DFT results

Formula; System; Functional; Remark; Result
unsupported 8-cation-layer (110) slab cleaved from ferroelectric o-ZrO2 (Pca21); polar axis: c, adsorbed H2O: 2 per face, cell area: 37 Å²; r²SCAN+rVV10; "the same calculation in HSE06 missed its lab check; sensitive to the arrangement of H; the k-mesh can miss a band edge"; ionisation energy (from the bulk band edge, mean of both faces) 6.67 eV
a free-standing (001) film of 6 cation layers cut from monoclinic (P21/c) HfO2; in-plane lattice relaxed, with areas as cut, bare; one-shot HSE06 on r²SCAN+rVV10 orbitals and geometries; "not checked against measurements; the k-mesh can miss a band edge"; "ionisation energy (mean of both faces) 8.69 eV; electron affinity (mean of both faces) 2.84 eV; calculated band gap (counting any surface states) 5.85 eV"
a free-standing (110) film of 6 cation layers cut from tetragonal (P42/nmc) Hf0.5Zr0.5O2; indexed on a 3.6 × 3.6 × 5.2 Å cell, Hf and Zr in alternate planes, with 1 HCl taken up on each face per 26 Å² cell; r²SCAN+rVV10; "not checked against measurements; it may have no barrier to the lower form; sensitive to the arrangement of H; only metastable; the k-mesh can miss a band edge"; "ionisation energy (mean of both faces) 7.21 eV; electron affinity (mean of both faces) 3.08 eV; calculated band gap (counting any surface states) 4.13 eV"